AlN, Na incorporated on the Al sublattice (Na(Al)), charge +2, spin 1, about C3v symmetry, nucleus: Al with 4 N at 1.86 to 1.89 Å, 1.89 Å from the atom with the most spin, mean of 6 alike
functional: HSE
remark: the ground state is unsure; may be spin-contaminated; the isotropic part lacks core polarization
principal ²⁷Al hyperfine coupling of smallest magnitude: -13.3 MHz
principal ²⁷Al hyperfine coupling of second-largest magnitude: -14.8 MHz
largest-magnitude principal value of the ²⁷Al hyperfine tensor: -15.5 MHz